MS0 gives In3Al2P2As3 (Imm2) (+1.5% shear strain between [100] and [001]) an elastic strain energy of 0.667 meV per atom and a τ of 0.701 GPa.
MACE-MPA-0 (machine-learned potential) predicts that PtNi5 (P4/mmm) (on the lattice of CoNi5) has a lowest optical phonon frequency at Γ (imaginary shown as negative) of 91.93 cm^-1.
PET-OMAD-S (machine-learned potential) predicts that Mg3Sn2Te5 (C2/m) (remark: without LO-TO splitting) has an ω_max(Γ) of 208 cm^-1.
r²SCAN+rVV10 gives monoclinic BiIn2ScTe6 (No. 8) (remark: doubtful: it includes the strain energy of another functional's geometry) a formation enthalpy of -0.6 eV/atom.
r²SCAN gives trigonal GaPbIO6 (No. 149) an electron effective mass m* of 0.51 mₑ.
MACE-MPA-0 (machine-learned potential) gives tetragonal Y2SiS (No. 141) a shear modulus (VRH average) of 46.62 GPa, a VRH-averaged elastic modulus E of 116.5 GPa, an elastic stiffness c11 of 192.2 GPa, an elastic stiffness c12 of 22.68 GPa, an elastic stiffness c13 of 21.41 GPa and an elastic stiffness c33 of 181.5 GPa.
r²SCAN gives monoclinic SrMgO4 (No. 5) an electron effective mass m* of 1.47 mₑ.
AM05 predicts that B2PBi (R3m) has a theoretical bandgap of 0.0 eV.
HSE06+D3 predicts that orthorhombic HOF (No. 19) (P = 1 GPa) has a lowest optical phonon frequency at Γ (imaginary shown as negative) of 76.23 cm^-1.
r²SCAN+SOC predicts that In2Al3P2Sb3 (R3m) (at 2 GPa) (remark: doubtful: the gap is so narrow that the bands may be crossed or inverted) has a theoretical direct gap Eg,dir of 0.032 eV.
PET-OMat-S (machine-learned potential) predicts that trigonal NaRhSe2 (No. 164) has a bulk modulus B of 56 GPa.
rVV10 predicts that ZrTe2 (R-3m) (+1% biaxial strain in the (0001) plane) (remark: without LO-TO splitting) has an ω_max(Γ) of 197 cm^-1.
HISS+SOC gives trigonal Mg5ZnTe6 (No. 162) (under uniaxial strain of +2% in the [0001] direction) a theoretical direct gap Eg,dir of 0.555 eV, an elastic strain energy of 2.834 meV per atom and a uniaxial tensile stress (negative in compression) of 1.772 GPa.
MS0 predicts that monoclinic Li2PbGeSeS3 (No. 8) has an electron effective mass m* of 0.44 mₑ.
r²SCAN gives hexagonal SrNi2Cu3 (No. 191) (at the lattice parameters of SrNi2Zn3) an average nearest-neighbor distance ⟨dNN⟩ of 2.591 Å and a Cu-site bond length averaged over the 8 nearest neighbours of 2.599 Å.
r²SCAN gives orthorhombic MgZn4Se4Te (No. 44) a formation enthalpy of -0.9 eV/atom.